Calculated properties

MgSi2O5 [Pbcn] / PBE0 / theoretical bandgap 7.2 eV
Ga2AlP3HCl [C2/m, no. 12] / HSE / theoretical bandgap 2.3 eV
HfTiC2 [R-3m, no. 166] / r²SCAN / theoretical bandgap 0.0 eV
Pt4Zn [I4/m, no. 87] / r²SCAN / theoretical bandgap 0.0 eV
Cu2PdGeO4 [C2/m, no. 12] / HSE / theoretical bandgap 2.3 eV
Li2Ni3O6 [C2/m, no. 12] / HSE / theoretical bandgap 1.8 eV
Bi2O3 [P4/nmm], start: r²SCAN / GW (G₀W₀@r2SCAN) / theoretical bandgap 1.0 eV; vs expt.: Bi2O3 (phase not stated): band gap = 2.8 eV (300 K, direct)
BiTh3N3 [C2/m, no. 12] / HSE / theoretical bandgap 1.0 eV
ThAl4C4 [I4/m, no. 87] / r2SCANh / theoretical bandgap 0.6 eV
Y2Ge2O7 [C2/m] / G0W0 with spin-orbit coupling / theoretical bandgap 6.8 eV
Li6Ag4Cd2In7AsSe4S16 [I-4, no. 82] / r2SCAN+rVV10 / theoretical bandgap 0.2 eV
KBa6TaSi6F42 [R-3, no. 148] / HSE / theoretical bandgap 7.0 eV